compound & case & functional & remark & result \\
\hline
SiO₂/Si(110) & Si dangling bond (backed by three Si, a centre of the Pb family) with added F near the interface, Si side of interface 2, d = 0.8 Å & HSE06 & one site in one model; the site was built around H, so may be tight; a lower structure may be missing; not checked against measurements & passivation energy relative to F₂ molecules (negative if exothermic) with the Fermi level at Si midgap -4.57 eV; passivation reaction energy ΔE_r (products minus reactants, HF source, 1/2 H₂ by-product, E_F at mid-gap of Si) -1.66 eV \\
O vacancy with added F near the amorphous SiO₂/amorphous InGaZnO₄ interface (model 2) & a-InGaZnO₄ side of interface 2, d = 3.4 Å & r2SCAN & one site in one model; includes a wider rearrangement of the stack; a lower structure may be missing; not checked against measurements & passivation reaction energy referenced to F₂ molecules, with the Fermi level at mid-gap of amorphous InGaZnO₄ (negative = exothermic) -4.38 eV; energy of reaction for passivation from HF with 1/2 H₂ given off, Fermi energy at midgap of amorphous InGaZnO₄ (negative = exothermic) -1.56 eV \\
an O vacancy with added F near the interface of amorphous HfO2 on amorphous InGaZnO4 & 1.1 Å into the amorphous HfO2 from interface 1 & HSE06 & one site in one model; a nearby site is lower; a lower state of another sort isn't counted; a lower structure may be missing; includes a wider rearrangement of the stack; not checked against measurements & passivation reaction energy referenced to F₂ molecules, with the Fermi level at mid-gap of amorphous InGaZnO₄ (negative = exothermic) -4.51 eV; energy of reaction for passivation from HF with 1/2 H₂ given off, Fermi energy at midgap of amorphous InGaZnO₄ (negative = exothermic) -1.61 eV \\
near-interfacial V_O defect with one F atom added, a-Al₂O₃ on a-InGaZn₄O₇ & a-Al₂O₃ side of interface 1, d = 0.7 Å & r2SCAN & one site in one model; includes a wider rearrangement of the stack; a lower structure may be missing; not checked against measurements & passivation reaction energy referenced to F₂ molecules, with the Fermi level at mid-gap of amorphous InGaZn₄O₇ (negative = exothermic) -3.72 eV; energy of reaction for passivation from HF with 1/2 H₂ given off, Fermi energy at midgap of amorphous InGaZn₄O₇ (negative = exothermic) -0.90 eV \\